{"formula": "Co4La2Ba2O11", "sg": "Pmmm, No. 47", "case": "neutral vacant O site (site 4 of 6), pure-element reservoirs, 38-atom supercell", "xc": "r²SCAN", "remark": "doubtful", "defect formation energy [eV]": 2.48}
{"formula": "TiZr2C3", "sg": "I4/mmm, No. 139", "case": "neutral vacant Zr site, pure-element reservoirs, 30-atom supercell", "xc": "HSE06", "remark": "doubtful: it includes the strain energy of another functional's geometry", "defect formation energy [eV]": 10.36}
{"formula": "CoPd6Zn", "sg": "P4/mmm", "case": "neutral O interstitial, 32-atom cell, from the pure elements", "xc": "PBEsol", "defect formation energy [eV]": 0.89}
{"formula": "IrNb2Si2", "sg": "C2/m, No. 12", "case": "neutral interstitial H atom, pure-element reservoirs, 30-atom supercell", "xc": "SevenNet-0 (machine-learned potential)", "defect formation energy [eV]": -0.17}
{"formula": "CuPt3", "sg": "Cmmm, No. 65", "case": "neutral Cu-on-Pt antisite defect (next to 2 Cu and 10 Pt), supercell of 32 atoms, under platinum-rich conditions", "xc": "PET-MAD-S 1.6 (machine-learned potential)", "defect formation energy [eV]": 0.60}
{"formula": "ordered Hf0.4Zr0.4Ti0.2Se2", "sg": "P3m1, No. 156", "case": "neutral Zr-on-Hf antisite defect (site 1 of 2), pure-element reservoirs, 45-atom supercell", "xc": "r2SCAN+D3(BJ)", "defect formation energy [eV]": -0.06}
{"formula": "Ca4Ni3Bi8", "sg": "P-4m2", "case": "neutral Bi vacancy (site 1 of 4), 30-atom cell, from the pure elements", "xc": "LDA", "remark": "doubtful: it includes the strain energy of another functional's geometry", "defect formation energy [eV]": 1.11}
{"formula": "Y2Sc3In3N8", "sg": "P-4m2", "case": "neutral Y-on-In antisite (site 1 of 3), 32-atom cell, from the pure elements", "xc": "SCAN+rVV10", "remark": "doubtful: it includes the strain energy of another functional's geometry", "defect formation energy [eV]": -4.36}
{"formula": "NbS2F2", "sg": "P-1", "case": "neutral Nb vacancy, 30-atom cell, from the pure elements", "xc": "HSE06+D3(BJ)", "remark": "doubtful: it includes the strain energy of another functional's geometry", "defect formation energy [eV]": 6.09}
{"formula": "ordered Sn0.25Si0.75", "sg": "Pmmn, No. 59", "case": "neutral Si-on-Sn antisite defect, supercell of 32 atoms, under tin-rich conditions", "xc": "HSE06", "remark": "doubtful: it includes the strain energy of another functional's geometry", "defect formation energy [eV]": -0.25}
{"formula": "Sr7Ba2", "sg": "P-31m, No. 162", "case": "neutral interstitial H atom, supercell of 27 atoms, under barium-rich conditions", "xc": "r²SCAN", "remark": "doubtful: the cells may be in different spin or electronic states, so their differences needn't come from the stated change", "defect formation energy [eV]": -2.37}
{"formula": "Zn2Mg2Sr", "sg": "I4/mmm, No. 139", "case": "neutral Sr-on-Zn antisite defect, pure-element reservoirs, 25-atom supercell", "xc": "SevenNet-0 (machine-learned potential)", "defect formation energy [eV]": 1.81}
{"formula": "CaYAgAl", "sg": "F-43m", "case": "neutral Y vacancy, 32-atom cell, from the pure elements", "xc": "PBEsol", "defect formation energy [eV]": 2.57}
{"formula": "K2NaInP2", "sg": "C2/c", "case": "neutral H interstitial, 24-atom cell, from the pure elements", "xc": "r²SCAN", "remark": "doubtful: it includes the strain energy of another functional's geometry", "defect formation energy [eV]": 1.26}
{"formula": "ordered Hf0.25Zr0.75TiN", "sg": "Pm, No. 6", "case": "neutral vacant N site (next to 4 Ti and 2 Zr), pure-element reservoirs, 24-atom supercell", "xc": "r2SCAN+rVV10", "defect formation energy [eV]": 4.70}
{"formula": "Sn3GaCuO8", "sg": "Cm, No. 8", "case": "neutral vacant Sn site (site 1 of 2), pure-element reservoirs, 26-atom supercell", "xc": "r²SCAN", "defect formation energy [eV]": 5.49}
{"formula": "Ag3PdHf2", "sg": "P4mm, No. 99", "case": "neutral vacant Hf site (next to 9 Ag and 1 Pd), pure-element reservoirs, 24-atom supercell", "xc": "PBEsol", "defect formation energy [eV]": 1.75}
{"formula": "Sn3GeSi12", "sg": "Cm", "case": "neutral Sn-on-Si antisite (site 11 of 12), 32-atom cell, from the pure elements", "xc": "PET-OMat-S (machine-learned potential)", "defect formation energy [eV]": 0.11}
{"formula": "Ni7Ge4", "sg": "P-6m2", "case": "neutral Ni-on-Ge antisite (10-fold site), 33-atom cell, Ni-rich", "xc": "HSE06", "remark": "doubtful: it includes the strain energy of another functional's geometry", "defect formation energy [eV]": -0.17}
{"formula": "Al6InP7", "sg": "I-4m2, No. 119", "case": "neutral vacant P site (site 3 of 4), pure-element reservoirs, 28-atom supercell", "xc": "r2SCAN+D3(BJ)", "defect formation energy [eV]": 4.62}
{"formula": "Co4CaP2", "sg": "P42/mnm, No. 136", "case": "neutral vacant P site, pure-element reservoirs, 28-atom supercell", "xc": "SOGGA", "remark": "doubtful: it includes the strain energy of another functional's geometry", "defect formation energy [eV]": 4.84}
{"formula": "ordered In0.6Al0.4As0.2Sb0.8", "sg": "C2, No. 5", "case": "neutral vacant Al site, pure-element reservoirs, 30-atom supercell", "xc": "MACE-MPA-0 (machine-learned potential)", "defect formation energy [eV]": 1.44}
{"formula": "ordered Ge3.5Si3.5C", "sg": "Cm, No. 8", "case": "neutral interstitial H atom, pure-element reservoirs, 32-atom supercell", "xc": "optB88-vdW", "remark": "doubtful: it includes the strain energy of another functional's geometry", "defect formation energy [eV]": 0.47}
{"formula": "BeNa2GeSe4", "sg": "I-4, No. 82", "case": "neutral Se-on-Na antisite defect (site 2 of 2), pure-element reservoirs, 32-atom supercell", "xc": "r2SCAN+rVV10", "remark": "doubtful", "defect formation energy [eV]": 4.10}
{"formula": "Sn3Pt12Sc", "sg": "P4/mmm, No. 123", "case": "neutral vacant Pt site (site 1 of 5), pure-element reservoirs, 32-atom supercell", "xc": "PBEsol", "defect formation energy [eV]": 2.37}
{"formula": "Sn2InMg7", "sg": "I4/mmm, No. 139", "case": "neutral Mg-on-Sn antisite defect, pure-element reservoirs, 30-atom supercell", "xc": "SevenNet-l3i5 (machine-learned potential)", "remark": "doubtful: it relaxed to a cell whose proportions differ from the given one's by over 8%", "defect formation energy [eV]": 1.18}
{"formula": "Al4Co2Ir", "sg": "R-3m, No. 166", "case": "neutral Co-on-Ir antisite defect, pure-element reservoirs, 28-atom supercell", "xc": "SevenNet-0 (machine-learned potential)", "defect formation energy [eV]": 0.81}
{"formula": "AuHf4C2S", "sg": "P-6m2, No. 187", "case": "neutral interstitial Kr atom, pure-element reservoirs, 32-atom supercell", "xc": "MS-B86bl", "remark": "doubtful: it includes the strain energy of another functional's geometry", "defect formation energy [eV]": 7.51}
{"formula": "Au6TiY", "sg": "Pmm2, No. 25", "case": "neutral vacant Au site (site 2 of 4), pure-element reservoirs, 32-atom supercell", "xc": "MACE-MPA-0 (machine-learned potential)", "defect formation energy [eV]": 1.19}
{"formula": "Al2LaBaO6", "sg": "Fm-3m, No. 225", "case": "neutral vacant O site, pure-element reservoirs, 40-atom supercell", "xc": "r²SCAN", "defect formation energy [eV]": 0.13}
{"formula": "Zr5Sb3P", "sg": "P63/mcm", "case": "neutral P vacancy, 36-atom cell, from the pure elements", "xc": "PET-OMAD-S (machine-learned potential)", "defect formation energy [eV]": 2.02}
{"formula": "ordered ZnGe0.5Si0.5N2", "sg": "Pm, No. 6", "case": "neutral vacant Zn site (3-fold site), pure-element reservoirs, 32-atom supercell", "xc": "optB88-vdW", "remark": "doubtful: it includes the strain energy of another functional's geometry", "defect formation energy [eV]": 3.93}